Computed values

We ran PBEsol on RhSrO6I (P312) and found that its lowest ω_opt(Γ) (< 0 if imaginary) is 126.0 cm⁻¹.

We ran PBEsol on Ag3YMg2 (P4/mmm) and found that its lowest ω_opt(Γ) (< 0 if imaginary) is 74.84 cm⁻¹, its phonon resistivity ρ_ph perpendicular to c at T = 300 K is 11.59 μΩ cm, its phonon-limited electrical resistivity ρ_c at 300 K is 13.99 μΩ cm, its λ is 0.368 and its electron mean free path (EMFP) at 300 K is 9.461 nm.

We ran rVV10 on Sn2PtS3Se3 (Cm) (at 1 GPa) and found that its lowest ω_opt(Γ) (< 0 if imaginary) is 54.06 cm⁻¹.

We ran PBEsol on antifluorite Mg2C and found that its lowest ω_opt(Γ) (< 0 if imaginary) is 373.8 cm⁻¹.

We ran BEEF-vdW on WRh2Cu (I4/mmm) and found that its lowest ω_opt(Γ) (< 0 if imaginary) is 128.8 cm⁻¹.

When MgMnNi4Au2N2 (I4/mmm) is calculated with MACE-MPA-0 (machine-learned potential) (remark: not the ground state), the lowest ω_opt(Γ) (< 0 if imaginary) is 57.14 cm⁻¹.

When PdFe (I41/amd) (ε_biax = -0.5% in the (001) plane) is calculated with HSE06, the lowest ω_opt(Γ) (< 0 if imaginary) is -435.6 cm⁻¹.

When Zn3Cd2S2Se3 (Imm2) (ε_biax = +1.5% in the (001) plane) is calculated with PBEsol, the lowest ω_opt(Γ) (< 0 if imaginary) is 36.06 cm⁻¹.

We ran PBEsol on Hf2CuP3 (P-4m2) and found that its lowest ω_opt(Γ) (< 0 if imaginary) is 61.36 cm⁻¹.

When TiCoSi (P4/nmm) is calculated with LDA, the lowest ω_opt(Γ) (< 0 if imaginary) is 172.5 cm⁻¹.

We ran HSE06 on CoMn2Ge (F-43m) (ε_biax = -1% in the (001) plane) (remark: doubtful: the run may have ended in a false, metastable or unconverged electronic or spin state) and found that its lowest ω_opt(Γ) (< 0 if imaginary) is 148.8 cm⁻¹.

When Mg2MnHgTe4 (P3m1) is calculated with SevenNet-0+D3(BJ) (machine-learned potential) (remark: not the ground state), the lowest ω_opt(Γ) (< 0 if imaginary) is 16.30 cm⁻¹.

When Pt2S2SeTe (Pm) (+2.25% shear strain between [010] and [100]) is calculated with r2SCAN+D3(BJ), the lowest ω_opt(Γ) (< 0 if imaginary) is 97.90 cm⁻¹.

We ran HSE06 on Bi2ZnK2Cs2 (R-3m) and found that its lowest ω_opt(Γ) (< 0 if imaginary) is 18.92 cm⁻¹.

We ran rVV10 on skippenite (Bi2Se2Te) ((0001) plane strained biaxially by +1.5%, remaining dimensions unchanged) and found that its lowest ω_opt(Γ) (< 0 if imaginary) is 38.90 cm⁻¹.

We ran SG4 on Ti3InN (Pm-3m) and found that its lowest ω_opt(Γ) (< 0 if imaginary) is 172.4 cm⁻¹.

When RhCdTlCl6 (P312) is calculated with HSE06, the lowest ω_opt(Γ) (< 0 if imaginary) is 30.08 cm⁻¹.

We ran r²SCAN on K2ZnGeCl6 (R3) (+1.5% biaxial strain in the (10-10) plane) and found that its lowest ω_opt(Γ) (< 0 if imaginary) is 30.78 cm⁻¹.

We ran r²SCAN on Ga3PAsSb (Imm2) and found that its lowest ω_opt(Γ) (< 0 if imaginary) is 64.39 cm⁻¹.

We ran r2SCAN+D3(BJ) on SnHf2SSe5 (P3m1) and found that its lowest ω_opt(Γ) (< 0 if imaginary) is 17.43 cm⁻¹.

When TeBr3 (Cm) (pressure: 2 GPa) is calculated with optB88-vdW, the lowest ω_opt(Γ) (< 0 if imaginary) is 37.33 cm⁻¹.

When VZrP (I4/mmm) is calculated with SevenNet-l3i5 (machine-learned potential), the lowest ω_opt(Γ) (< 0 if imaginary) is 143.6 cm⁻¹.

When Ag2Te2Se (C2/m) is calculated with HISS, the lowest ω_opt(Γ) (< 0 if imaginary) is 36.96 cm⁻¹.

We ran r²SCAN on Y3Sb2Te (P-3m1) and found that its lowest ω_opt(Γ) (< 0 if imaginary) is 79.55 cm⁻¹.

When Ge3S4Se2 (P3m1) is calculated with r2SCAN+rVV10, the lowest ω_opt(Γ) (< 0 if imaginary) is 22.14 cm⁻¹.

We ran PBEsol on ZnBeGe2N4 (I-4) (pressure: 3 GPa) and found that its lowest ω_opt(Γ) (< 0 if imaginary) is 199.7 cm⁻¹, its one-third of the trace of the high-frequency dielectric tensor is 5.716, its long-wavelength refractive index n_∞ averaged over polarisation directions is 2.391 and its extraordinary minus ordinary refractive index is 0.029.

We ran HSE06 on Lu2Y2GaN5 (R-3m) and found that its lowest ω_opt(Γ) (< 0 if imaginary) is 51.63 cm⁻¹.

When LiNbO3-type ZnGeO3 is calculated with PBEsol, the lowest ω_opt(Γ) (< 0 if imaginary) is 123.1 cm⁻¹, the one-third of the trace of the high-frequency dielectric tensor is 4.848, the long-wavelength refractive index n_∞ averaged over polarisation directions is 2.202 and the extraordinary minus ordinary refractive index is -0.022.

When CdNaCsO2 (C2/m) is calculated with CAM-B3LYP, the lowest ω_opt(Γ) (< 0 if imaginary) is 25.92 cm⁻¹.

When MnNi3Ga2 (P-3m1) is calculated with r²SCAN, the lowest ω_opt(Γ) (< 0 if imaginary) is 86.24 cm⁻¹.

When CdTl2F4 (I4/mmm) is calculated with PBEsol, the lowest ω_opt(Γ) (< 0 if imaginary) is -47.91 cm⁻¹, the one-third of the trace of the high-frequency dielectric tensor is 3.472, the long-wavelength refractive index n_∞ averaged over polarisation directions is 1.863 and the extraordinary minus ordinary refractive index is 0.072.

When GeSi7C2 (R3m) (pressure: 6 GPa) is calculated with PBEsol, the lowest ω_opt(Γ) (< 0 if imaginary) is 62.43 cm⁻¹.